Task: estimate the r²SCAN result for Zr3TiMn8 [P3m1].
Answer: magnetic moment per atom 0.00 μB/atom

Task: estimate the r²SCAN result for Li₄Cu₃Mn₃Sn₂O₁₆ [Cm, No. 8] (remark: the magnetic order is undecided).
Answer: magnetic moment per atom 0.23 μB/atom

Task: estimate the r²SCAN result for Rh₂ZnSi [Fm3̄m, No. 225].
Answer: magnetic moment per atom 0.00 μB/atom

Q: What does r²SCAN give for Tc₄FeGe₃ [P3̄1m, No. 162]?
A: The magnetic moment per atom is 0.00 μB/atom.